Simulation summary

compound & case & functional & remark & result \\
\hline
bare NiAl(110) & Ni atom (bonded to 4 C, and to 2 Ni and 2 Al of the surface) of intact adsorbed Ni(CO)4, coverage 1.08 per nm² & r²SCAN ΔSCF on r²SCAN+rVV10 geometries & its lab check passed, but had no case like this; partly dissociated, with a bond stretched by over 18%; at best metastable, as a reacted form is lower; less sure for a transition metal in a compound & Ni 2p3/2 core-level binding energy (CLBE, Fermi-level reference, aligned to one measured peak) 854.17 eV; Ni 2p3/2 binding energy shift relative to the substrate peak 1.30 eV; initial-state part of BE(Ni 2p3/2) − BE(substrate Ni 2p3/2) 1.27 eV; final-state contribution to the Ni 2p3/2 core-level shift relative to the substrate peak 0.03 eV \\
clean NiSi(010) surface (indexed in Pnma with b as the shortest axis) & surface Ni atom (bonded to H and 4 Si, and to Si of the adsorbate; 0.2 Å above the adsorbate-free surface's top heavy atom) beside intact adsorbed SiH2(NMe2)2, adsorption density 0.89 nm⁻² & r²SCAN ΔSCF on r²SCAN+rVV10 geometries & its lab check passed, but had no case like this; the thin slab distorts; the surface is metastable, as it has a lower form; its calibration, in a metal, may not carry over & Ni 2p3/2 core-level binding energy (CLBE, Fermi-level reference, aligned to one measured peak) 853.71 eV \\